Computed values

With DFT (PBEsol), we obtain for MnSi₂ [#123] a mean atomic volume of 13.0 Å^3/atom. With CHGNet 0.3.0 (machine-learned potential), we obtain for NaP₃O₈ [#12] ([001] axis strained uniaxially by -3%) a mean atomic volume of 11.1 Å^3/atom. Calculations on ordered Cu₂HgSi₀.₅Ge₀.₅S₂Se₂ [#1] (at 2 GPa) with DFT (r2SCAN) yield a mean atomic volume of 20.6 Å^3/atom. Calculations on Ba₂IrAl [#160] with rev-vdW-DF2 yield a mean atomic volume of 36.2 Å^3/atom.